Relaxed structures from a DFT study of O2 adsorbed on bare tetragonal SrTiO3(001), SrO-ended

They can include metastable forms and reference structures, such as a clean host or a free molecule. Learned potentials proposed many of the starting structures, and made any amorphous part.

A slab (O58Sr24Ti16, net moment 2 μB), relaxed in r2SCAN+rVV10 with the first 40 atoms held:
98
Lattice="11.0046 0 0 0 11.0046 0 0 0 25" pbc="T T F"
O 5.495 0.001 5
O 10.998 0.001 5
O 2.754 2.752 5
O 8.257 2.752 5
O 5.495 5.503 5
O 10.998 5.503 5
O 2.754 8.255 5
O 8.257 8.255 5
Sr 2.751 0.003 5.193
Sr 8.253 0.003 5.193
Sr 5.499 2.754 5.193
Sr 11.001 2.754 5.193
Sr 2.751 5.505 5.193
Sr 8.253 5.505 5.193
Sr 5.499 8.256 5.193
Sr 11.001 8.256 5.193
Ti 5.501 0.002 6.918
Ti 11.003 0.002 6.918
Ti 2.749 2.753 6.918
Ti 8.252 2.753 6.918
Ti 5.501 5.505 6.918
Ti 11.003 5.505 6.918
Ti 2.749 8.256 6.918
Ti 8.252 8.256 6.918
O 4.061 1.313 6.957
O 9.564 1.313 6.957
O 1.31 1.441 6.95
O 6.812 1.441 6.95
O 4.188 4.064 6.958
O 9.69 4.064 6.958
O 1.437 4.192 6.951
O 6.939 4.192 6.951
O 4.061 6.816 6.957
O 9.564 6.816 6.957
O 1.31 6.943 6.95
O 6.812 6.943 6.95
O 4.188 9.567 6.958
O 9.69 9.567 6.958
O 1.437 9.694 6.951
O 6.939 9.694 6.951
O 0.002 0.001 8.916
O 5.504 0.002 8.916
Sr 8.251 0.002 8.918
Sr 5.505 2.749 8.918
O 2.75 2.757 8.92
O 8.247 2.752 8.916
Sr 10.998 2.754 8.919
O 0.003 5.503 8.916
Sr 2.746 5.509 8.921
O 5.499 5.499 8.919
Sr 8.256 5.503 8.918
O 2.746 8.253 8.916
Sr 5.5 8.259 8.919
O 8.248 8.255 8.915
Sr 11.003 8.255 8.919
Sr 2.75 11.001 8.918
Ti 5.5 0.003 10.918
Ti 11.001 0.001 10.916
O 1.44 1.311 10.876
O 6.944 1.309 10.881
O 4.193 1.445 10.88
O 9.694 1.443 10.877
Ti 2.748 2.753 10.908
Ti 8.25 2.753 10.919
O 1.308 4.062 10.884
O 6.808 4.059 10.884
O 4.059 4.193 10.901
O 9.561 4.194 10.877
Ti 5.5 5.505 10.912
Ti 11.003 5.504 10.919
O 1.439 6.814 10.885
O 6.943 6.813 10.874
O 4.191 6.944 10.881
O 9.693 6.946 10.876
Ti 2.748 8.255 10.92
Ti 8.251 8.256 10.915
O 1.307 9.564 10.881
O 6.81 9.564 10.881
O 4.059 9.697 10.877
O 9.561 9.696 10.878
Sr 2.748 0.003 12.646
Sr 8.251 0.002 12.645
Sr 11.001 2.752 12.648
Sr 8.25 5.506 12.646
Sr 5.5 8.256 12.648
Sr 11.001 8.255 12.645
Sr 5.5 2.752 12.658
Sr 2.745 5.508 12.667
O 5.5 0.001 12.833
O 11.002 0.003 12.832
O 2.727 2.727 12.832
O 8.255 2.749 12.833
O 5.522 5.526 12.83
O 10.996 5.505 12.832
O 2.75 8.258 12.833
O 8.252 8.253 12.831
O 4.243 3.947 15.044
O 3.443 4.802 15.391

A slab (O58Sr24Ti16, net moment 2 μB), relaxed in r2SCAN+rVV10 with the first 40 atoms held:
98
Lattice="11.0046 0 0 0 11.0046 0 0 0 25" pbc="T T F"
O 5.495 0.001 5
O 10.998 0.001 5
O 2.754 2.752 5
O 8.257 2.752 5
O 5.495 5.503 5
O 10.998 5.503 5
O 2.754 8.255 5
O 8.257 8.255 5
Sr 2.751 0.003 5.193
Sr 8.253 0.003 5.193
Sr 5.499 2.754 5.193
Sr 11.001 2.754 5.193
Sr 2.751 5.505 5.193
Sr 8.253 5.505 5.193
Sr 5.499 8.256 5.193
Sr 11.001 8.256 5.193
Ti 5.501 0.002 6.918
Ti 11.003 0.002 6.918
Ti 2.749 2.753 6.918
Ti 8.252 2.753 6.918
Ti 5.501 5.505 6.918
Ti 11.003 5.505 6.918
Ti 2.749 8.256 6.918
Ti 8.252 8.256 6.918
O 4.061 1.313 6.957
O 9.564 1.313 6.957
O 1.31 1.441 6.95
O 6.812 1.441 6.95
O 4.188 4.064 6.958
O 9.69 4.064 6.958
O 1.437 4.192 6.951
O 6.939 4.192 6.951
O 4.061 6.816 6.957
O 9.564 6.816 6.957
O 1.31 6.943 6.95
O 6.812 6.943 6.95
O 4.188 9.567 6.958
O 9.69 9.567 6.958
O 1.437 9.694 6.951
O 6.939 9.694 6.951
Sr 2.758 0.002 8.919
O 5.506 0.001 8.916
Sr 8.242 0 8.919
O 2.743 2.751 8.916
Sr 5.499 2.753 8.917
O 8.248 2.75 8.916
Sr 11.003 2.763 8.918
O 0.003 5.505 8.916
Sr 2.748 5.503 8.919
O 5.507 5.501 8.915
Sr 8.251 5.505 8.918
Sr 11.002 8.246 8.922
O 2.737 8.261 8.917
Sr 5.501 8.256 8.918
O 8.248 8.255 8.916
O 0.007 11.002 8.923
Ti 5.498 0.001 10.92
Ti 11.002 0 10.897
O 1.441 1.308 10.885
O 6.943 1.31 10.883
O 4.193 1.445 10.875
O 9.694 1.442 10.872
Ti 2.747 2.752 10.918
Ti 8.248 2.754 10.916
O 1.308 4.061 10.884
O 6.81 4.061 10.882
O 4.059 4.194 10.877
O 9.561 4.194 10.876
Ti 5.498 5.504 10.914
Ti 11.001 5.504 10.921
O 1.44 6.813 10.884
O 6.944 6.812 10.881
O 4.194 6.945 10.864
O 9.694 6.945 10.88
Ti 2.749 8.252 10.92
Ti 8.25 8.254 10.919
O 1.306 9.567 10.91
O 6.809 9.564 10.883
O 4.057 9.698 10.878
O 9.562 9.697 10.879
Sr 8.253 0.002 12.648
Sr 10.998 2.748 12.647
Sr 5.495 2.752 12.644
Sr 2.751 5.503 12.648
Sr 8.25 5.503 12.645
Sr 5.496 8.251 12.646
Sr 2.752 0.003 12.658
Sr 10.994 8.25 12.668
O 5.494 0.004 12.834
O 10.965 0.034 12.836
O 2.757 2.751 12.833
O 8.258 2.752 12.831
O 5.496 5.506 12.831
O 10.997 5.502 12.833
O 2.779 8.234 12.827
O 8.253 8.253 12.832
O 1.335 10 15.046
O 0.71 8.999 15.366

A slab (O58Sr24Ti16), relaxed in r2SCAN+rVV10 with the first 40 atoms held:
98
Lattice="11.0046 0 0 0 11.0046 0 0 0 25" pbc="T T F"
O 5.495 0.001 5
O 10.998 0.001 5
O 2.754 2.752 5
O 8.257 2.752 5
O 5.495 5.503 5
O 10.998 5.503 5
O 2.754 8.255 5
O 8.257 8.255 5
Sr 2.751 0.003 5.193
Sr 8.253 0.003 5.193
Sr 5.499 2.754 5.193
Sr 11.001 2.754 5.193
Sr 2.751 5.505 5.193
Sr 8.253 5.505 5.193
Sr 5.499 8.256 5.193
Sr 11.001 8.256 5.193
Ti 5.501 0.002 6.918
Ti 11.003 0.002 6.918
Ti 2.749 2.753 6.918
Ti 8.252 2.753 6.918
Ti 5.501 5.505 6.918
Ti 11.003 5.505 6.918
Ti 2.749 8.256 6.918
Ti 8.252 8.256 6.918
O 4.061 1.313 6.957
O 9.564 1.313 6.957
O 1.31 1.441 6.95
O 6.812 1.441 6.95
O 4.188 4.064 6.958
O 9.69 4.064 6.958
O 1.437 4.192 6.951
O 6.939 4.192 6.951
O 4.061 6.816 6.957
O 9.564 6.816 6.957
O 1.31 6.943 6.95
O 6.812 6.943 6.95
O 4.188 9.567 6.958
O 9.69 9.567 6.958
O 1.437 9.694 6.951
O 6.939 9.694 6.951
Sr 2.805 0.003 8.93
Sr 8.193 -0.001 8.931
O 2.694 2.71 8.928
O 8.254 2.749 8.907
Sr 5.497 2.76 8.922
Sr 11.001 2.831 8.924
O 0.003 5.504 8.914
Sr 2.742 5.507 8.929
O 5.528 5.49 8.891
Sr 8.255 5.506 8.923
Sr 0.005 8.188 8.938
O 2.698 8.292 8.921
Sr 5.506 8.254 8.921
O 8.274 8.279 8.921
O 5.502 10.999 8.909
O 0.058 10.988 8.958
Ti 11.003 0.005 10.786
O 4.058 4.194 10.827
O 4.208 6.939 10.783
O 6.934 1.313 10.865
O 4.189 1.444 10.857
O 9.71 1.446 10.858
Ti 8.249 2.752 10.914
O 1.295 4.048 10.902
O 6.812 4.062 10.859
O 9.557 4.201 10.879
Ti 5.496 5.506 10.878
O 1.443 6.805 10.884
O 6.951 6.813 10.856
O 9.701 6.957 10.895
Ti 8.263 8.258 10.942
O 6.808 9.569 10.878
O 4.055 9.697 10.878
O 9.567 9.733 10.946
Ti 5.478 11.003 10.918
Ti 2.746 2.748 10.955
Ti 11.004 5.518 10.965
Ti 2.749 8.246 10.951
O 1.411 1.28 11.063
O 1.282 9.582 11.059
Sr 5.494 2.781 12.635
Sr 8.23 5.503 12.641
Sr 5.502 8.204 12.637
Sr 8.111 0.006 12.685
Sr 10.973 2.756 12.682
Sr 2.786 5.495 12.659
O 5.502 0.015 12.833
O 2.851 2.83 12.833
O 8.233 2.76 12.818
O 5.489 5.508 12.799
O 2.904 8.097 12.798
O 8.208 8.227 12.836
Sr 0.016 8.298 12.808
Sr 2.831 10.968 12.798
O 10.988 5.492 12.852
O 10.582 0.098 13.008
O 0.566 0.286 14.085
O 1.178 10.029 14.339

A slab (O58Sr24Ti16), relaxed in r2SCAN+rVV10 with the first 40 atoms held:
98
Lattice="11.0046 0 0 0 11.0046 0 0 0 25" pbc="T T F"
O 5.495 0.001 5
O 10.998 0.001 5
O 2.754 2.752 5
O 8.257 2.752 5
O 5.495 5.503 5
O 10.998 5.503 5
O 2.754 8.255 5
O 8.257 8.255 5
Sr 2.751 0.003 5.193
Sr 8.253 0.003 5.193
Sr 5.499 2.754 5.193
Sr 11.001 2.754 5.193
Sr 2.751 5.505 5.193
Sr 8.253 5.505 5.193
Sr 5.499 8.256 5.193
Sr 11.001 8.256 5.193
Ti 5.501 0.002 6.918
Ti 11.003 0.002 6.918
Ti 2.749 2.753 6.918
Ti 8.252 2.753 6.918
Ti 5.501 5.505 6.918
Ti 11.003 5.505 6.918
Ti 2.749 8.256 6.918
Ti 8.252 8.256 6.918
O 4.061 1.313 6.957
O 9.564 1.313 6.957
O 1.31 1.441 6.95
O 6.812 1.441 6.95
O 4.188 4.064 6.958
O 9.69 4.064 6.958
O 1.437 4.192 6.951
O 6.939 4.192 6.951
O 4.061 6.816 6.957
O 9.564 6.816 6.957
O 1.31 6.943 6.95
O 6.812 6.943 6.95
O 4.188 9.567 6.958
O 9.69 9.567 6.958
O 1.437 9.694 6.951
O 6.939 9.694 6.951
Sr 2.743 0.004 8.921
O 5.509 0.002 8.909
Sr 8.254 -0.001 8.927
Sr 5.504 2.698 8.931
Sr 0.003 2.764 8.926
O 2.778 2.798 8.924
O 8.204 2.802 8.924
O 0.002 5.497 8.913
Sr 2.675 5.498 8.931
Sr 8.32 5.507 8.933
O 2.753 8.245 8.91
O 8.221 8.227 8.918
Sr 5.501 8.317 8.926
Sr 10.995 8.252 8.923
O 0.016 10.983 8.89
O 5.523 5.454 8.959
O 1.438 1.312 10.832
O 9.703 1.434 10.781
Ti 5.494 5.502 10.788
O 9.564 9.691 10.847
Ti 5.497 0.02 10.918
Ti 10.993 0.004 10.876
O 6.937 1.316 10.876
O 4.186 1.439 10.862
O 1.315 4.07 10.897
O 9.554 4.203 10.899
O 1.445 6.811 10.884
O 4.212 6.945 10.875
O 9.701 6.954 10.872
Ti 8.243 8.242 10.945
Ti 2.742 8.255 10.912
O 1.313 9.565 10.858
O 6.811 9.569 10.875
O 4.064 9.699 10.866
Ti 8.253 2.749 10.952
Ti 2.747 2.752 10.951
O 4.082 4.22 11.024
Ti 10.982 5.503 10.964
O 6.928 6.789 10.962
O 6.785 4.086 11.079
Sr 2.71 -0.001 12.633
Sr 10.994 8.276 12.641
Sr 8.287 11.001 12.645
Sr -0.001 2.705 12.651
Sr 2.725 5.538 12.695
Sr 5.468 8.383 12.677
O 10.997 0.011 12.799
O 8.417 2.597 12.8
O 2.686 2.658 12.831
Sr 5.509 2.665 12.801
O 0.01 5.526 12.85
Sr 8.198 5.453 12.793
O 2.737 8.282 12.82
O 8.291 8.303 12.832
O 5.49 11 12.833
O 5.353 5.91 13.018
O 5.212 4.917 14.101
O 6.484 4.321 14.328

A slab (O58Sr24Ti16, net moment 2 μB), relaxed in r2SCAN+rVV10 with the first 40 atoms held:
98
Lattice="11.0046 0 0 0 11.0046 0 0 0 25" pbc="T T F"
O 5.495 0.001 5
O 10.998 0.001 5
O 2.754 2.752 5
O 8.257 2.752 5
O 5.495 5.503 5
O 10.998 5.503 5
O 2.754 8.255 5
O 8.257 8.255 5
Sr 2.751 0.003 5.193
Sr 8.253 0.003 5.193
Sr 5.499 2.754 5.193
Sr 11.001 2.754 5.193
Sr 2.751 5.505 5.193
Sr 8.253 5.505 5.193
Sr 5.499 8.256 5.193
Sr 11.001 8.256 5.193
Ti 5.501 0.002 6.918
Ti 11.003 0.002 6.918
Ti 2.749 2.753 6.918
Ti 8.252 2.753 6.918
Ti 5.501 5.505 6.918
Ti 11.003 5.505 6.918
Ti 2.749 8.256 6.918
Ti 8.252 8.256 6.918
O 4.061 1.313 6.957
O 9.564 1.313 6.957
O 1.31 1.441 6.95
O 6.812 1.441 6.95
O 4.188 4.064 6.958
O 9.69 4.064 6.958
O 1.437 4.192 6.951
O 6.939 4.192 6.951
O 4.061 6.816 6.957
O 9.564 6.816 6.957
O 1.31 6.943 6.95
O 6.812 6.943 6.95
O 4.188 9.567 6.958
O 9.69 9.567 6.958
O 1.437 9.694 6.951
O 6.939 9.694 6.951
O 0.01 0.01 8.918
O 5.505 0.003 8.916
Sr 8.25 0.002 8.918
O 2.739 2.748 8.923
Sr 5.51 2.752 8.918
O 8.248 2.75 8.916
Sr 10.993 2.754 8.92
O 0.004 5.503 8.916
Sr 2.748 5.513 8.918
O 5.503 5.504 8.916
Sr 8.253 5.503 8.918
O 2.745 8.254 8.915
Sr 5.5 8.256 8.918
O 8.244 8.252 8.915
Sr 11.003 8.254 8.919
Sr 2.749 10.997 8.92
Ti 5.5 0.001 10.917
Ti 11.001 -0.001 10.92
O 1.443 1.313 10.911
O 6.942 1.31 10.884
O 4.189 1.442 10.877
O 9.695 1.444 10.883
Ti 2.749 2.751 10.896
Ti 8.252 2.752 10.922
O 1.308 4.06 10.887
O 6.809 4.062 10.881
O 4.058 4.193 10.872
O 9.56 4.195 10.877
Ti 5.503 5.505 10.916
Ti 11.003 5.503 10.919
O 1.44 6.813 10.884
O 6.942 6.813 10.883
O 4.191 6.944 10.877
O 9.693 6.946 10.875
Ti 2.749 8.255 10.919
Ti 8.252 8.255 10.914
O 1.309 9.565 10.88
O 6.81 9.564 10.881
O 4.06 9.694 10.875
O 9.559 9.696 10.864
Sr 5.495 2.753 12.647
Sr 2.752 5.501 12.647
Sr 8.254 5.503 12.646
Sr 5.499 8.255 12.643
Sr 11 8.255 12.647
Sr 8.253 11.002 12.647
Sr 11 2.755 12.666
Sr 2.756 11 12.66
O 2.788 2.788 12.836
O 8.253 2.758 12.833
O 5.495 5.502 12.831
O 10.995 5.507 12.832
O 2.755 8.259 12.834
O 8.258 8.258 12.831
O 5.495 11.003 12.833
O 10.98 10.979 12.827
O 1.746 1.438 15.044
O 0.738 2.054 15.364

A slab (O58Sr24Ti16, net moment 2 μB), relaxed in r2SCAN+rVV10 with the first 40 atoms held:
98
Lattice="11.0046 0 0 0 11.0046 0 0 0 25" pbc="T T F"
O 5.495 0.001 5
O 10.998 0.001 5
O 2.754 2.752 5
O 8.257 2.752 5
O 5.495 5.503 5
O 10.998 5.503 5
O 2.754 8.255 5
O 8.257 8.255 5
Sr 2.751 0.003 5.193
Sr 8.253 0.003 5.193
Sr 5.499 2.754 5.193
Sr 11.001 2.754 5.193
Sr 2.751 5.505 5.193
Sr 8.253 5.505 5.193
Sr 5.499 8.256 5.193
Sr 11.001 8.256 5.193
Ti 5.501 0.002 6.918
Ti 11.003 0.002 6.918
Ti 2.749 2.753 6.918
Ti 8.252 2.753 6.918
Ti 5.501 5.505 6.918
Ti 11.003 5.505 6.918
Ti 2.749 8.256 6.918
Ti 8.252 8.256 6.918
O 4.061 1.313 6.957
O 9.564 1.313 6.957
O 1.31 1.441 6.95
O 6.812 1.441 6.95
O 4.188 4.064 6.958
O 9.69 4.064 6.958
O 1.437 4.192 6.951
O 6.939 4.192 6.951
O 4.061 6.816 6.957
O 9.564 6.816 6.957
O 1.31 6.943 6.95
O 6.812 6.943 6.95
O 4.188 9.567 6.958
O 9.69 9.567 6.958
O 1.437 9.694 6.951
O 6.939 9.694 6.951
O 0 0.004 8.915
Sr 2.749 0.002 8.919
O 5.505 0.003 8.915
Sr 8.252 0.001 8.918
Sr 5.499 2.743 8.918
Sr 0 2.753 8.918
O 2.747 2.753 8.917
O 8.246 2.752 8.916
O 0.003 5.506 8.916
Sr 2.739 5.503 8.92
O 5.5 5.508 8.923
Sr 8.262 5.505 8.918
O 2.752 8.246 8.917
Sr 5.5 8.264 8.92
O 8.247 8.253 8.916
Sr 11.002 8.254 8.918
Ti -0.001 0.001 10.914
Ti 5.501 0.001 10.919
O 1.44 1.31 10.881
O 6.942 1.311 10.883
O 4.191 1.443 10.879
O 9.693 1.444 10.878
Ti 2.749 2.753 10.919
Ti 8.254 2.751 10.916
O 1.306 4.061 10.882
O 6.809 4.063 10.877
O 4.059 4.196 10.882
O 9.56 4.194 10.876
Ti -0.001 5.504 10.923
Ti 5.5 5.505 10.895
O 1.442 6.811 10.888
O 6.941 6.813 10.882
O 4.194 6.943 10.905
O 9.694 6.946 10.879
Ti 2.747 8.257 10.921
Ti 8.251 8.255 10.917
O 1.305 9.564 10.87
O 6.811 9.565 10.881
O 4.06 9.696 10.874
O 9.56 9.697 10.876
Sr 2.749 0 12.647
Sr 8.254 0 12.644
Sr 5.501 2.755 12.647
Sr 11.003 2.752 12.646
Sr 8.248 5.501 12.647
Sr 11.002 8.258 12.648
Sr 2.749 5.5 12.666
Sr 5.505 8.26 12.659
O 2.749 2.749 12.832
O 8.252 2.755 12.831
O 5.533 5.468 12.836
O 10.997 5.499 12.833
O 2.734 8.282 12.827
O 8.252 8.258 12.833
O 5.499 11.002 12.834
O 11.001 11.003 12.831
O 4.513 6.819 15.048
O 3.495 6.22 15.36
